Calculated properties

We ran r2SCAN+rVV10 on a C atom (in C2H6Ga; bonded to 3 H and Ga; C-Ga 1.97 Å) of reacted GaMe3 (split into C2H6Ga (on O) and CH3 (on Ga)) on bare amorphous InGaZnO4 (coverage 0.86 per nm²) (remark: one small patch, and a learned potential made the glass; other products may be lower) and found that its smallest bond length d(C–H) is 1.09 Å, its C-H bond length (max) is 1.10 Å and its height h above the top non-H atom of the adsorbate-free slab is 0.7 Å. When the reaction [C2H5O]* + HfI4 → I* + [C2H5O]HfI3 at a full inhibitor layer of ethanol (bound by EtOH + OH* → C2H5O* + H2O; 5.9 per nm²), less one molecule per cell, on amorphous HfO2 with 6.7 OH/nm² (1.19 nm² periodic slab model) is calculated with rev-vdW-DF2//r2SCAN+rVV10 (remark: not checked against measurements; in the adsorbed product the ligand only bridges to the surface; one patch of a glass that a learned potential made), the reaction energy to the adsorbed products, relative to the separated reactants is -1.16 eV. We ran B3LYP-D4/C-PCM with 12 explicit outer waters on [MoO3(C9H6NO)(OH)]²⁻(aq) (octahedral, singlet, ligand bound by 1 phenolic O and 1 ring N; ligand, in any protonation state: 8-hydroxyquinolinate) and found that its mean bond length from Mo to the ligand's phenolic O is 2.213 Å, its average distance between Mo and the coordinating ring N of the ligand is 2.345 Å, its Mo–oxo bond length (avg.) is 1.758 Å, its mean Mo–O(hydroxido) bond length is 2.132 Å, its number of solute–outer water hydrogen bonds with the solute as donor is 1 and its number of hydrogen bonds accepted from outer-sphere water molecules is 8. We ran transition-state theory on optB88-vdW//r2SCAN+rVV10 on the reaction O-H* + MoO2Cl2 → O-MoOCl2(OH)* on amorphous TiO2 with 4.1 OH/nm² (lateral cell area 1.46 nm², under 10 Pa of gas) (remark: r2SCAN+rVV10 missed its lab check on sticking probabilities; a lower path may exist; one patch of a glass that a learned potential made; with estimated vibrations) and found that its lg(k/s⁻¹) for the reaction starting from the adsorbed state, 250 °C is 2.2. We ran RPBE//r2SCAN+rVV10 on the reaction SiHCl3(g) → SiCl3* + H* (dissociative adsorption) at neighbouring atoms of two dimers in one row (bare Ge and bare Ge) on clean (001) surface of germanium with 2×1 periodicity (2.56 nm² simulation cell) (remark: r2SCAN+rVV10 missed its lab check on barriers) and found that its energy barrier measured from the adsorbed state is 0.48 eV, its E_TS − E(separated reactants) is 0.73 eV, its reverse activation barrier E_a(rev) is 1.30 eV and its overall energy barrier (largest rise from any state to a later one) is 0.73 eV. We ran r2SCAN+rVV10 on the etch step (*O)2Si(OH)2 + H3PO4(g) → (*O)Si(OH)2(OPO(OH)2) + *OH (H3PO4 breaking the Si-O back bond; once the site has reacted with 1 H2O) on silanol-terminated alpha-cristobalite SiO2 (101) surface, 4.9 OH nm⁻², all single silanols (in-plane supercell area: 1.63 nm2) and found that its zero-point energy change upon adsorption prior to reaction is 0.07 eV and its ZPE(product) − ZPE(separated reactants) is 0.09 eV. We ran hybrid DFT (HSE06) on a Si atom (bonded to 4 Si at 2.35 to 2.36 Å; 6.4 Å into the Si from the Si/SiO2 interface at the channel's upper face) in a stack of HfO2 on Si(110) with an interfacial SiO2 layer (remark: one small model of the interface) and found that its ground-state IAO charge of Si is 0.00 e. When AlN(10-10), with one OH on each top Al and one H on each top N, after adsorbing 1.1 HF per nm² (in-plane supercell area: 0.93 nm2) is calculated with r2SCAN+rVV10 (remark: a rebuilt layer, which a real surface needn't reach; the starting surface has a lower form), the average Bader charge, before surface modification, on surface Al atoms that receive 1 added F is 2.52 e, the mean net atomic charge (Bader) after modification, surface Al with 1 added F neighbors is 2.53 e, the mean Al–N back-bond length before modification, for back bonds that stay intact, surface Al bonded to 1 of the added F is 1.893 Å and the post-modification average Al–N back-bond distance (unbroken bonds) at surface Al sites with 1 added F is 1.884 Å. When an O atom (bonded to 2 Hf at 2.08 to 2.14 Å and 1 Ti at 2.08 Å; 2.5 Å from the defect's centre; 2.0 Å into the monoclinic HfO2(010) from the electrode's outer plane) at an O vacancy (2.0 Å into the monoclinic HfO2(010) from the electrode's outer plane) in a stack of TiN(001)/m-HfO2(010)/TiN(001) stack with 3.7 extra O atoms per nm² is calculated with PBEsol ΔSCF on r2SCAN geometries (remark: atoms' shifts narrowly missed their lab check; one small model of the interface; a lower structure may be missing; the shift's zero is unsure by a few tenths of an eV), the binding-energy shift of the O 1s photoelectron line from its mean position in defect-free m-HfO2(010) at 3–5.5 Å from the metal is -0.43 eV, the initial-state term of ΔE_B(O 1s) relative to the mean E_B at 3–5.5 Å from the metal in defect-free monoclinic HfO2(010) is 0.16 eV and the O 1s core-level shift due to final-state effects, taking as reference the mean line 3 to 5.5 Å from the metal in the defect-free monoclinic HfO2(010) film is -0.59 eV. We ran rev-vdW-DF2//r2SCAN+rVV10 on the reaction H(g) + H* → H2(g) (abstraction by a radical) at a surface C atom on H-covered (000-1) face of 4H-SiC (0.98 nm² simulation cell) (remark: r2SCAN+rVV10 missed its lab check on barriers) and found that its energy barrier measured from the adsorbed state is 0.00 eV, its E_TS − E(separated reactants) is -0.10 eV, its barrier for the back reaction of the adsorbed products is 0.32 eV and its overall reaction barrier, maximum energy rise from any state to a subsequent state, including product desorption is 0.08 eV. When CH2NH2(ads) → CH2NH(ads) + H(ads) on the Cu(111) surface is calculated with harmonic transition-state theory on rev-vdW-DF2 (remark: this method missed its lab check on barriers), the log10 k_fwd (s⁻¹) at 200 °C is 4.7, the log10 k_fwd (s⁻¹) at 300 °C is 6.5, the log10 k_fwd (s⁻¹) at 400 °C is 7.8 and the log10 of the reverse rate constant in s⁻¹ at 300 °C, per site at unit coverages is 5.7. When the reaction OH* → O* + H* (decomposition of an adsorbed fragment; the group's H moves to a surface Si atom that is two bonds from its site, and its O atom bonds to a surface Si atom that is bonded to its site) at the two atoms of one dimer (Si-OH and Si-H) on Si(001)-(2×1), bare except at the reaction site (2.36 nm² simulation cell) is calculated with RPBE//r2SCAN+rVV10 (remark: not checked against measurements), the energy of the products relative to the reactants is 0.29 eV and the ΔE_r to the product at the lowest-energy site found is -0.42 eV.